First-principles data

Calculations on Ca3AlSb3 (space group Cmce) with r2SCAN+rVV10 yield a shortest Al–Sb bond length of 2.64 Å, a shortest Ca–Al bond length of 3.15 Å and a shortest Ca–Sb bond length of 3.15 Å. With r2SCAN+rVV10, we obtain for SrZrAs2 (space group P63/mmc, hexagonal) a shortest Zr–As bond length of 2.76 Å and a shortest Sr–As bond length of 3.08 Å. With r²SCAN, we obtain for IrAlSi (space group Amm2, orthorhombic) a shortest Ir–Si bond length of 2.40 Å and a shortest Ir–Al bond length of 2.50 Å. Calculations on Mg2SnS (space group R-3m, rhombohedral) with r²SCAN yield a shortest Mg–S bond length of 2.57 Å and a shortest Mg–Sn bond length of 3.04 Å. With r²SCAN, we obtain for Ho7Au2Te2 (space group C2/m, monoclinic) a shortest Ho–Au bond length of 2.90 Å and a shortest Ho–Te bond length of 3.07 Å. With r2SCAN+rVV10, we obtain for RbAgTe (space group P63/mmc, hexagonal) a shortest Ag–Te bond length of 2.77 Å and a shortest Rb–Ag bond length of 3.74 Å. With r2SCAN+rVV10, we obtain for Rb3CeNp3S8 (space group R-3m, rhombohedral) a shortest Np–S bond length of 2.79 Å, a shortest Ce–S bond length of 2.81 Å and a shortest Rb–S bond length of 3.34 Å. With r²SCAN, we obtain for Ca4Al6WO16 (space group I-4, tetragonal) a shortest Al–O bond length of 1.72 Å, a shortest W–O bond length of 1.78 Å and a shortest Ca–O bond length of 2.31 Å. Calculations on Y4GeCBi (space group Cmcm, orthorhombic) with r²SCAN yield a shortest Y–C bond length of 2.39 Å, a shortest Y–Ge bond length of 3.05 Å and a shortest Y–Bi bond length of 3.09 Å. Calculations on LaYPd4In2 (space group P-6m2, hexagonal) with r²SCAN yield a shortest Pd–In bond length of 2.76 Å, a shortest Y–Pd bond length of 2.94 Å and a shortest La–Pd bond length of 3.10 Å. Calculations on Cs2MgSn3Se8 (space group P212121, orthorhombic) with r2SCAN+rVV10 yield a shortest Sn–Se bond length of 2.48 Å, a shortest Mg–Se bond length of 2.56 Å and a shortest Cs–Se bond length of 3.67 Å. With r²SCAN, we obtain for Au2PdAl (space group Cmcm, orthorhombic) a shortest Pd–Al bond length of 2.52 Å and a shortest Au–Al bond length of 2.64 Å. With r²SCAN, we obtain for Ba3Zn11 (space group Immm, orthorhombic) a shortest Zn–Zn bond length of 2.52 Å and a shortest Ba–Zn bond length of 3.20 Å. Calculations on Fe4Rh3Pd (space group P4/mmm) with r²SCAN yield a shortest Fe–Rh bond length of 2.59 Å and a shortest Fe–Pd bond length of 2.61 Å. With r²SCAN, we obtain for rhodium(III) fluoride (space group R-3c, rhombohedral) a shortest Rh–F bond length of 1.98 Å. Calculations on Rb2CaCeO4 (space group P2/m, monoclinic) with r²SCAN yield a shortest Ce–O bond length of 2.20 Å, a shortest Ca–O bond length of 2.40 Å and a shortest Rb–O bond length of 2.85 Å. Calculations on Ni3Cu13 (space group Amm2, orthorhombic) with r²SCAN yield a shortest Ni–Ni bond length of 2.47 Å, a shortest Ni–Cu bond length of 2.48 Å and a shortest Cu–Cu bond length of 2.49 Å. Calculations on Mn3Ga2Al (space group Cmmm, orthorhombic) with r²SCAN yield a shortest Mn–Ga bond length of 2.66 Å and a shortest Mn–Al bond length of 2.68 Å. Calculations on YPdPt2Ge2 (space group P-3m1, trigonal) with r²SCAN yield a shortest Pt–Ge bond length of 2.47 Å, a shortest Pd–Ge bond length of 2.80 Å and a shortest Y–Pt bond length of 3.14 Å. With r2SCAN+rVV10, we obtain for SrZrCl6 (space group R-3, rhombohedral) a shortest Zr–Cl bond length of 2.47 Å and a shortest Sr–Cl bond length of 2.90 Å. Calculations on Ca4PtZn (space group C2/c) with r²SCAN yield a shortest Ca–Pt bond length of 2.96 Å and a shortest Ca–Zn bond length of 3.15 Å. With r2SCAN+U, we obtain for RbCoTc2O8 (space group P-3) a shortest Tc–O bond length of 1.72 Å, a shortest Co–O bond length of 2.05 Å and a shortest Rb–O bond length of 3.15 Å. Calculations on LaGe3N5 (space group P212121, orthorhombic) with r²SCAN yield a shortest Ge–N bond length of 1.79 Å and a shortest La–N bond length of 2.45 Å. Calculations on Ta2WMn (space group Fm-3m, cubic) with r²SCAN yield a shortest Ta–Mn bond length of 2.73 Å and a shortest Ta–W bond length of 2.73 Å.